Calculated properties

| formula | case | functional | remark | result |
|---|---|---|---|---|
| a-TiO2 (4.1 OH/nm²) | reaction C5H7O2* + H2O → Hacac + OH* at a full inhibitor layer of acetylacetone (enol) (bound by Hacac + OH* → C5H7O2* + H2O; 2.0 per nm²), 1.46 nm² cell | r2SCAN+rVV10 | one patch of a glass that a learned potential made | zero-point correction to the transition-state energy (relative to the separated reactants) 0.08 eV |
| a-SiO2 with a free-OH surface coverage of 1.4 groups/nm² | etch step (*O)3Si(OH) + HF(g) + HF(g) → (*O)2SiF(OH) + *OH + HF(g) (HF breaking the Si-O back bond, with a second HF as the proton's relay), at the Si that starts bonded to O at 1.62, O at 1.63, O at 1.65 and O at 1.66 Å, whose 1.66 Å bond breaks, 1.45 nm² cell | r2SCAN+rVV10 | one patch of a glass that a learned potential made; one site of one small amorphous model; the surface is metastable, as it has a lower form | zero-point correction to the transition-state energy (relative to the separated reactants) 0.09 eV; zero-point correction to the reaction energy (from the separated reactants to the separated products) 0.12 eV |
| Si2N2O (amorphous) | reaction Si-O + H2O → Si-OH + H-O of one molecule with one Si-O bond, at one 1.63 Å bond picked for a low transition state, with the attacked Si bonded to 3 O and 1 N, and the leaving O to 2 Si at an angle of 120° to the bond | r2SCAN+rVV10 | a learned potential made the glass; the attacked bond doesn't fully break | zero-point correction to the transition-state energy (relative to the free gas and the empty glass) 0.00 eV; zero-point correction to the reaction energy (from the free gas and the empty glass) 0.12 eV |
| bare TiN(100) surface | reaction RuCp2 → Ru(C5H5)* + C5H5* (dissociative adsorption), 1.16 nm² cell | r2SCAN+rVV10 | the saddle covers only a later part of the step | zero-point correction to the transition-state energy (relative to the separated reactants) -0.09 eV |
| aminated m-HfO2(001) slab carrying bridge-bonded NH2 (3.8 nm⁻²) and bridge-bonded OH (3.8 nm⁻²) | reaction NH2* + BuSH → SBu* + NH3 (BuSH = butanethiol), 1.06 nm² cell | r2SCAN+rVV10 | the slab has a lower form | zero-point correction to the transition-state energy (relative to the separated reactants) -0.02 eV |
| GeS2 (amorphous) | reaction S-S + HF → S-F + H-S of one molecule with one S-S bond, at one 2.05 Å bond picked for a low transition state and as typical, with the attacked S bonded to 1 S and 1 Ge, and the leaving S to 1 S and 1 Ge at an angle of 100° to the bond | r2SCAN+rVV10 | a learned potential made the glass; other bonds change too; the highest of 2 saddles; a higher saddle may lie on the way | zero-point correction to the transition-state energy (relative to the free gas and the empty glass) -0.02 eV |
| hydrogenated amorphous Si network (H12Si108) in which 10% of the atoms are H | reaction Si-H + H2 → Si-H + H2 of one molecule with one Si-H bond, at one 1.49 Å bond picked for a low transition state, with the attacked Si bonded to 2 H and 2 Si, and the leaving H to 1 Si | r2SCAN+rVV10 | a learned potential made the glass; other bonds change too; some cells of the glass have a lower form; the highest of 2 saddles; rough, as the saddle's unstable mode wasn't resolved; a higher saddle may lie on the way | zero-point correction to the transition-state energy (relative to the free gas and the empty glass) 0.09 eV |
| Zr2Al2O7 (amorphous) | reaction Al-O + NH3 → Al-NH2 + H-O of one molecule with one Al-O bond, at one 1.85 Å bond picked for a low transition state, with the attacked Al bonded to 5 O, and the leaving O to 1 Al and 3 Zr at angles of 91°, 101° and 110° to the bond | r2SCAN+rVV10 | a learned potential made the glass; other bonds change too; the attacked bond doesn't fully break | zero-point correction to the transition-state energy (relative to the free gas and the empty glass) 0.03 eV; zero-point correction to the reaction energy (from the free gas and the empty glass) 0.13 eV |